Simulation summary

Task: estimate the r2SCAN+rVV10 result for K2NaAsI6 (R3, No. 146).
Answer: field gradient Vzz (Na) 0.199 ×10²¹ V/m², field gradient's asymmetry (Na) 0.00, quadrupole coupling size (Na) 0.501 MHz, highest NQR line (Na) 0.250 MHz, field gradient Vzz (As) -0.32 ×10²¹ V/m² and field gradient's asymmetry (As) 0.00

Q: What does r2SCAN+rVV10 give for RaP3 (C2/m, No. 12)?
A: The field gradient Vzz (Ra) is -4.43 ×10²¹ V/m² and the field gradient's asymmetry (Ra) is 0.71.

Task: estimate the r2SCAN result for Sc3CSe2 (C2/m).
Answer: field gradient Vzz (C) -0.07 ×10²¹ V/m² and field gradient's asymmetry (C) 0.78

Q: What does r2SCAN give for Ta6MoIr (I4/mmm, No. 139)?
A: The field gradient Vzz (Mo) is -12.5 ×10²¹ V/m², the field gradient's asymmetry (Mo) is 0.00, the quadrupole coupling size (Mo) is 6.63 MHz and the highest NQR line (Mo) is 1.99 MHz.

Q: What does r2SCAN+U+rVV10 give for aubertite (CuAl(SO4)2Cl·14H2O)?
A: The field gradient Vzz (Cl) is -4.52 ×10²¹ V/m², the field gradient's asymmetry (Cl) is 0.79, the quadrupole coupling size (Cl) is 8.93 MHz and the highest NQR line (Cl) is 4.91 MHz.

Q: What does r2SCAN+rVV10 give for C5H3NOS (P21/c, No. 14)?
A: The field gradient Vzz (O) is 15.2 ×10²¹ V/m², the field gradient's asymmetry (O) is 0.72, the quadrupole coupling size (O) is 9.40 MHz, the highest NQR line (O) is 2.60 MHz, the field gradient Vzz (N) is -6.54 ×10²¹ V/m² and the field gradient's asymmetry (N) is 0.46.

Task: estimate the r2SCAN result for Sr3Mg2Sn4 (C2/m).
Answer: field gradient Vzz (Mg) 0.50 ×10²¹ V/m², field gradient's asymmetry (Mg) 0.62, quadrupole coupling size (Mg) 2.38 MHz and highest NQR line (Mg) 0.672 MHz

Task: estimate the r2SCAN result for PdAg2Zn (P4/mmm).
Answer: field gradient Vzz (Zn) 2.36 ×10²¹ V/m², field gradient's asymmetry (Zn) 0.00, quadrupole coupling size (Zn) 6.96 MHz and highest NQR line (Zn) 2.09 MHz

Task: estimate the r2SCAN result for Ta6RhIr (Pm-3).
Answer: field gradient Vzz (Ta) 16.1 ×10²¹ V/m², field gradient's asymmetry (Ta) 0.19, quadrupole coupling size (Ta) 1237 MHz, highest NQR line (Ta) 264 MHz, field gradient Vzz (Rh) 0.00 ×10²¹ V/m² and field gradient Vzz (Ir) 0.00 ×10²¹ V/m²

Q: What does r2SCAN+U give for Rb3Pu(PO4)2 (C2/m, No. 12)?
A: The field gradient Vzz (P) is -2.27 ×10²¹ V/m² and the field gradient's asymmetry (P) is 0.19.

Task: estimate the r2SCAN+U result for YMo2F11 (Ibam).
Answer: field gradient Vzz (Y) 4.69 ×10²¹ V/m², field gradient's asymmetry (Y) 0.52, field gradient Vzz (Mo) 13.1 ×10²¹ V/m², field gradient's asymmetry (Mo) 0.83, quadrupole coupling size (Mo) 6.96 MHz and highest NQR line (Mo) 1.89 MHz

Task: estimate the r2SCAN result for Mg4SnSb (P4/mmm, No. 123).
Answer: field gradient Vzz (Sb) -0.70 ×10²¹ V/m², field gradient's asymmetry (Sb) 0.00, quadrupole coupling size (Sb) 9.23 MHz and highest NQR line (Sb) 2.77 MHz

Q: What does r2SCAN give for HfCu2Zn2 (Pmmn, No. 59)?
A: The field gradient Vzz (Hf) is -22.6 ×10²¹ V/m², the field gradient's asymmetry (Hf) is 0.18, the quadrupole coupling size (Hf) is 1838 MHz and the highest NQR line (Hf) is 393 MHz.

Task: estimate the r2SCAN+rVV10 result for antiperovskite Sr3SnO (Pm-3m).
Answer: field gradient Vzz (Sr) -6.77 ×10²¹ V/m², field gradient's asymmetry (Sr) 0.00, quadrupole coupling size (Sr) 50.0 MHz, highest NQR line (Sr) 8.33 MHz, field gradient Vzz (Sn) 0.00 ×10²¹ V/m² and field gradient Vzz (O) 0.00 ×10²¹ V/m²

Task: estimate the r2SCAN result for Cs2TlCd2F7 (I4/mmm, No. 139).
Answer: field gradient Vzz (Cs) -2.01 ×10²¹ V/m², field gradient's asymmetry (Cs) 0.00, quadrupole coupling size (Cs) 0.167 MHz, highest NQR line (Cs) 0.036 MHz, field gradient Vzz (Tl) 0.37 ×10²¹ V/m² and field gradient's asymmetry (Tl) 0.00

Task: estimate the r2SCAN result for CeEuPt2Ge4 (Amm2, No. 38).
Answer: field gradient Vzz (Eu) 4.59 ×10²¹ V/m², field gradient's asymmetry (Eu) 0.37, quadrupole coupling size (Eu) 100 MHz and highest NQR line (Eu) 29.3 MHz

Task: estimate the r2SCAN+rVV10 result for SrSAt (C2/m, No. 12).
Answer: field gradient Vzz (Sr) 2.60 ×10²¹ V/m², field gradient's asymmetry (Sr) 0.33, quadrupole coupling size (Sr) 19.2 MHz, highest NQR line (Sr) 3.17 MHz, field gradient Vzz (S) 26.6 ×10²¹ V/m² and field gradient's asymmetry (S) 0.06

Task: estimate the r2SCAN result for Mn2RhS4 (P4122, No. 91).
Answer: field gradient Vzz (Rh) -1.93 ×10²¹ V/m² and field gradient's asymmetry (Rh) 0.17

Task: estimate the r2SCAN+rVV10 result for C10H4Cl2N4S4 (P21/c, No. 14).
Answer: field gradient Vzz (Cl) 36.6 ×10²¹ V/m², field gradient's asymmetry (Cl) 0.18, quadrupole coupling size (Cl) 72.4 MHz and highest NQR line (Cl) 36.4 MHz

Task: estimate the r2SCAN+rVV10 result for Rb3Au3Sb2 (R-3m, No. 166).
Answer: field gradient Vzz (Sb) 0.96 ×10²¹ V/m², field gradient's asymmetry (Sb) 0.00, quadrupole coupling size (Sb) 12.6 MHz and highest NQR line (Sb) 3.77 MHz

Task: estimate the r2SCAN result for LaAu4In (F-43m, No. 216).
Answer: field gradient Vzz (La) 0.00 ×10²¹ V/m² and field gradient Vzz (In) 0.00 ×10²¹ V/m²

Task: estimate the r2SCAN result for RbNaTa2O6 (P4/mmm).
Answer: field gradient Vzz (Rb) 0.58 ×10²¹ V/m², field gradient's asymmetry (Rb) 0.00, quadrupole coupling size (Rb) 1.86 MHz, highest NQR line (Rb) 0.931 MHz, field gradient Vzz (Na) -0.063 ×10²¹ V/m² and field gradient's asymmetry (Na) 0.00

Q: What does r2SCAN give for Na2LiMnH6 (Fm-3m, No. 225)?
A: The field gradient Vzz (Na) is -0.29 ×10²¹ V/m², the field gradient's asymmetry (Na) is 0.00, the quadrupole coupling size (Na) is 0.733 MHz, the highest NQR line (Na) is 0.366 MHz, the field gradient Vzz (Li) is 0.005 ×10²¹ V/m² and the field gradient's asymmetry (Li) is 0.00.

Q: What does r2SCAN give for Ca3Hf3TaN8 (R-3m, No. 166)?
A: The field gradient Vzz (Ca) is -3.00 ×10²¹ V/m², the field gradient's asymmetry (Ca) is 0.05, the quadrupole coupling size (Ca) is 2.96 MHz, the highest NQR line (Ca) is 0.634 MHz, the field gradient Vzz (Hf) is 10.2 ×10²¹ V/m² and the field gradient's asymmetry (Hf) is 0.17.